Calculated properties

DFT (r2SCAN) gives CdHfO4Zn (Amm2) (remark: doubtful: the cell and its end members may not have kept one structure) an energy of mixing from Zn2HfO4 and Cd2HfO4 in the Cmmm structure of 38.95 meV/atom.